Computed values

When Ni3Co (space group Pm-3m, cubic) (with the lattice vectors of Ni3Sn) is calculated with HISS (remark: doubtful: the run may have ended in a false, metastable or unconverged electronic or spin state), the density of states N(E) averaged over approximately EF ± 0.2 eV is 0.751 states/eV per atom, the electron spin polarization in an energy window around EF is -70.64 % and the highest spin magnetic moment among all atomic sites is 2.180 Bohr magnetons. In the lab, unstrained Ni3Co (Fm-3m) shows an ordered moment of 1.9 μB (for Co, neutron diffraction).

When HfZr3CN3 (space group Pm-3m, cubic) is calculated with HSE03, the density of states N(E) averaged over approximately EF ± 0.2 eV is 0.245 states/eV per atom, the modulus of rigidity (Hill average) is 185.9 GPa, the VRH-averaged elastic modulus E is 452.9 GPa, the elastic constant C11 is 558.2 GPa, the elastic constant C12 is 122.6 GPa and the elastic constant C44 is 167.2 GPa.

When W6IrAl (space group Pm-3, cubic) is calculated with HSE06 hybrid DFT, the density of states N(E) averaged over approximately EF ± 0.2 eV is 0.736 states/eV per atom.

We ran DFT (PBEsol) on Zn4Pd2GaAl (space group P-6m2, hexagonal) and found that its density of states N(E) averaged over approximately EF ± 0.2 eV is 0.235 states/eV per atom, its modulus of rigidity (Hill average) is 43.61 GPa, its VRH-averaged elastic modulus E is 116.8 GPa, its elastic constant C11 is 198.5 GPa, its elastic constant C12 is 107.6 GPa and its elastic constant C13 is 74.54 GPa.

We ran HSE06 hybrid DFT on Sc3TiCu4 (space group P4/mmm, tetragonal) and found that its density of states N(E) averaged over approximately EF ± 0.2 eV is 0.569 states/eV per atom, its electron spin polarization in an energy window around EF is 2.98 % and its highest spin magnetic moment among all atomic sites is 1.082 Bohr magnetons.

We ran vdW-DF-cx on HfCdZn (space group P4/nmm) (on the lattice of HfAgZn) and found that its density of states N(E) averaged over approximately EF ± 0.2 eV is 0.564 states/eV per atom.

When Hf2GaC (space group R-3m) (-1.5% uniaxial strain along [11-20]) is calculated with MS-B86bl, the density of states N(E) averaged over approximately EF ± 0.2 eV is 0.272 states/eV per atom and the average Fermi velocity is 6.486 10⁵ m/s.

We ran LAK on BaMgAuAg (space group R3m, rhombohedral) and found that its density of states N(E) averaged over approximately EF ± 0.2 eV is 0.498 states/eV per atom and its average Fermi velocity is 6.339 10⁵ m/s.

We ran r2SCAN meta-GGA on HfPdCuIn (space group F-43m, cubic) and found that its density of states N(E) averaged over approximately EF ± 0.2 eV is 0.362 states/eV per atom and its average Fermi velocity is 5.494 10⁵ m/s.

We ran WC on Ba2AlAu (space group P3m1, trigonal) and found that its density of states N(E) averaged over approximately EF ± 0.2 eV is 0.987 states/eV per atom and its average Fermi velocity is 2.841 10⁵ m/s.

When L12 Cu3Al is calculated with vdW-DF3-opt2, the density of states N(E) averaged over approximately EF ± 0.2 eV is 0.296 states/eV per atom and the average Fermi velocity is 10.67 10⁵ m/s.

We ran PBEsol+D3(BJ) on GaGeSb (space group R-3m) and found that its density of states N(E) averaged over approximately EF ± 0.2 eV is 0.116 states/eV per atom.